DFT results

With PET-OMat-S (machine-learned potential), we obtain for Y3PdMg2 (space group P4/mmm) (remark: without LO-TO splitting) a highest-frequency Γ mode without LO–TO splitting of 221 cm^-1.
With MACE-MPA-0 (machine-learned potential), we obtain for NbPt<sub>7</sub> (space group Fm-3m) (remark: without LO-TO splitting) a highest-frequency Γ mode without LO–TO splitting of 180 cm^-1.
With SevenNet-0 (machine-learned potential), we obtain for Ti<sub>3</sub>CrAl<sub>2</sub>C<sub>2</sub> (space group P3m1) (remark: without LO-TO splitting) a highest-frequency Γ mode without LO–TO splitting of 559 cm^-1.
Calculations on LaYTi2O6 (space group P4/mmm) with MACE-MPA-0 (machine-learned potential) (remark: without LO-TO splitting) yield a highest-frequency Γ mode without LO–TO splitting of 638 cm^-1.
Calculations on In3AlSb2As2 (space group P3m1) with PET-MAD-S 1.6 (machine-learned potential) (remark: without LO-TO splitting) yield a highest-frequency Γ mode without LO–TO splitting of 348 cm^-1.
With DFT-r2SCAN, we obtain for U2OsC2 (space group I4/mmm) (remark: doubtful; without LO-TO splitting) a highest-frequency Γ mode without LO–TO splitting of 597 cm^-1.
Calculations on AgPS2 (space group P4mm) with PBEsol+D3 (remark: without LO-TO splitting) yield a highest-frequency Γ mode without LO–TO splitting of 488 cm^-1.
With PET-OMat-S (machine-learned potential), we obtain for Fe<sub>2</sub>Ni<sub>12</sub>GaSn (space group I4/mmm) (remark: without LO-TO splitting) a highest-frequency Γ mode without LO–TO splitting of 283 cm^-1.
With MACE-MPA-0 (machine-learned potential), we obtain for SrCaLa<sub>2</sub>Ag<sub>2</sub>S<sub>6</sub> (space group Pm) (remark: without LO-TO splitting) a highest-frequency Γ mode without LO–TO splitting of 271 cm^-1.
Calculations on Ca2HfO4 (space group I4/mmm) with DFT-PBEsol (remark: without LO-TO splitting) yield a highest-frequency Γ mode without LO–TO splitting of 671 cm^-1.
With r2SCAN+D4, we obtain for Li3N (space group P6/mmm) (-1% biaxial strain in the (0001) plane) (remark: without LO-TO splitting) a highest-frequency Γ mode without LO–TO splitting of 687 cm^-1.
With DFT-PBEsol, we obtain for Ti4IrNi3 (space group R-3m) (remark: without LO-TO splitting) a highest-frequency Γ mode without LO–TO splitting of 271 cm^-1.